Simulation summary

At the r²SCAN level, BiSbSe3 (space group #11) shows a volumetric mass density of 6.142 g cm⁻³, a mean distance to the closest neighbouring atom of 2.784 Å, a unit-cell parameter a of 7.021 Å, a unit-cell edge length b of 4.089 Å, a cell parameter along the c axis of 10.82 Å and an interaxial angle β in the conventional cell of 98.85 deg. At the PBEsol level, ordered TlAlSe1.5S0.5 (space group #6) shows a volumetric mass density of 5.148 g cm⁻³, a mean distance to the closest neighbouring atom of 2.527 Å, a unit-cell edge length b of 5.951 Å and a ⟨dNN⟩ (Tl site, 12-fold coordination) of 3.639 Å. According to HSE06, K2ZrI4Br2 (space group #87) has a volumetric mass density of 3.713 g cm⁻³, a mean distance to the closest neighbouring atom of 2.953 Å, a unit-cell parameter a of 8.157 Å, a cell parameter along the c axis of 11.25 Å and an average distance from the I site to its first coordination shell of 2.878 Å. At the PBEsol level, pyrite palladium diselenide (+2% strain applied along the [010] axis) shows a volumetric mass density of 7.507 g cm⁻³, a mean distance to the closest neighbouring atom of 2.483 Å, a minimum first-shell coordination distance d_min of Pd of 2.557 Å, a first-shell Pd bond distance (max.) of 2.612 Å and an average Poisson strain of -0.788 %. In the lab, unstrained PdSe2 (distorted pyrite-type orthorhombic, Pbca) shows a density of 6.77 g/cm³. At the rev-vdW-DF2 level, V2Zr2S5Se3 (space group Pm) shows a volumetric mass density of 4.573 g cm⁻³, a mean distance to the closest neighbouring atom of 2.456 Å, a unit-cell parameter a of 6.061 Å, a unit-cell edge length b of 3.484 Å, a cell parameter along the c axis of 11.72 Å and an interaxial angle β in the conventional cell of 90.43 deg. At the rev-vdW-DF2 level, Mg2CdGeSe4 (space group #8) shows a volumetric mass density of 5.220 g cm⁻³, a mean distance to the closest neighbouring atom of 2.706 Å, a unit-cell parameter a of 5.588 Å, a unit-cell edge length b of 5.580 Å, a cell parameter along the c axis of 11.21 Å and an interaxial angle β in the conventional cell of 90.08 deg. At the r²SCAN level, C3Si2 (space group #74) shows a volumetric mass density of 3.178 g cm⁻³, a mean distance to the closest neighbouring atom of 1.766 Å, a unit-cell parameter a of 2.885 Å, a unit-cell edge length b of 2.987 Å, a cell parameter along the c axis of 22.36 Å and a ⟨dNN⟩ (C site, 4-fold coordination) of 1.781 Å. At the r²SCAN level, Sc3IrZn2 (space group #139) (I4/mmm ordered phase, 67% dissimilar pairs) shows a volumetric mass density of 7.142 g cm⁻³, a mean distance to the closest neighbouring atom of 2.831 Å, a unit-cell parameter a of 4.650 Å and a cell parameter along the c axis of 19.69 Å. At the PBEsol level, Mo5Fe3 (space group Cmmm) shows a volumetric mass density of 9.795 g cm⁻³, a mean distance to the closest neighbouring atom of 2.590 Å, a unit-cell parameter a of 6.022 Å, a unit-cell edge length b of 8.545 Å, a cell parameter along the c axis of 4.264 Å and a ⟨dNN⟩ (Fe site, 8-fold coordination) of 2.608 Å. At the r²SCAN+D3(BJ) level, gold monosulfide (space group #225) shows a volumetric mass density of 10.82 g cm⁻³, a mean distance to the closest neighbouring atom of 2.600 Å, a unit-cell parameter a of 5.200 Å and a minimum nearest-neighbour distance for Au of 2.600 Å. According to PBEsol, Eu2SnSeTe2 (space group Imm2) has a volumetric mass density of 6.826 g cm⁻³ and a mean distance to the closest neighbouring atom of 3.077 Å. At the r²SCAN level, SrPdSb2O6 (space group #146) shows a volumetric mass density of 5.837 g cm⁻³ and a unit-cell parameter a of 6.035 Å. At the r²SCAN level, Ir2HgGa (space group #131) shows a volumetric mass density of 17.37 g cm⁻³, a mean distance to the closest neighbouring atom of 2.662 Å, a unit-cell parameter a of 6.383 Å and a cell parameter along the c axis of 6.146 Å. At the r²SCAN level, ZrMoSi (space group #139) shows a volumetric mass density of 6.943 g cm⁻³, a mean distance to the closest neighbouring atom of 2.694 Å, a unit-cell parameter a of 3.784 Å, a cell parameter along the c axis of 14.38 Å and a minimum nearest-neighbour distance for Mo of 2.667 Å. According to PBEsol, Heusler NbCo2Al (space group Fm-3m) (-1.5% uniaxial strain along [001]) has a volumetric mass density of 7.758 g cm⁻³, a mean distance to the closest neighbouring atom of 2.547 Å, a minimum first-shell coordination distance d_min of Al of 2.547 Å, a first-shell Al bond distance (max.) of 2.547 Å and an average Poisson strain of 0.516 %. According to HSE06, Na3TeF (space group Pm-3m) (+0.5% biaxial strain in the (001) plane) has a volumetric mass density of 3.443 g cm⁻³, a mean distance to the closest neighbouring atom of 2.543 Å, a minimum first-shell coordination distance d_min of Na of 2.339 Å, a first-shell Na bond distance (max.) of 2.357 Å and a lattice strain perpendicular to the (001) planes of -0.275 %.